First-principles data

clean Mo(110) surface, inhibitor layer of isopropanol (bound by iPrOH → C3H7O* + ½ H2), 1.54 nm² cell, 0.7 molecules per nm² | r2SCAN+rVV10 | mean O–Mo bond distance between adsorbate and surface: 2.18 Å | average Bader charge on each molecule's largest adsorbed fragment: -0.66 e | change in surface dipole moment per simulation cell from the uninhibited surface (positive when its positive end faces outward): 0.46 e Å